Simulation summary

Compound & System & Theory & Remark & Result \\
\hline
Si(100)-(2×1):H with one H on each dimer atom & etch step (*Si)2SiCl2 + HCl(g) → (*Si)SiCl3 + *SiH (HCl breaking the Si-Si back bond; once the site has reacted with 1 HCl), cell area 1.18 nm² & r²SCAN+rVV10 & this method missed its lab check on barriers; a higher saddle may lie on the way; a lower path may exist; other bonds change too & E$_{a}$ from the adsorbed state 1.84 eV; E$_{TS}$ − E$_{separated}$ reactants 1.68 eV; activation energy of the reverse reaction, measured from an intermediate 1.40 eV \\
SiO$_{2}$(101) surface in the α-cristobalite phase with a silanol number of 4.9 OH/nm² (single silanols) & etch step (*O)3SnF + HCl(g) → (*O)2SnClF···*OH (HCl adding across the Sn-O back bond; Sn in place of the reacting Si atom), in-plane cell area of 1.63 nm² & HSE06-D3(BJ)//r²SCAN+rVV10 & r2SCAN+rVV10 missed its lab check on barriers & E$_{a}$ (from the adsorbed state) 0.31 eV; energy of the transition state with respect to the infinitely separated reactants -0.18 eV; reverse barrier height 0.86 eV \\
(001)-(2×1) surface of Si$_{0.5}$Ge$_{0.5}$ strained to silicon (−2.0%), hydrogen-terminated away from the reaction site & reaction Cl* + H* → HCl(g) (recombinative desorption) at the two atoms of one dimer (Si-Cl and Ge-H), surface supercell of 2.36 nm² & HSE06-D3(BJ)//r²SCAN+rVV10 with a ωB97M-V cluster correction & r2SCAN+rVV10 missed its lab check on barriers; no saddle was found; one random arrangement of the alloy & reaction barrier 2.68 eV \\
Si$_{3}$N$_{4}$(0001) (β phase, bare surface) & etch step *NH2 + *NH → *N + NH3(g) (NH3 forming from NH2 and a neighbouring NH; once the site has reacted with 3 HF), cell area 1.50 nm² & ωB97M-V//r²SCAN+rVV10 & not checked against measurements; the initial surface may have a lower form; the surface is metastable, as it has a lower form & activation energy E$_{a}$ 1.19 eV; E$_{a}$,rev (from the adsorbed products) 1.40 eV; overall barrier including desorption (largest rise from any state to a later one) 2.49 eV \\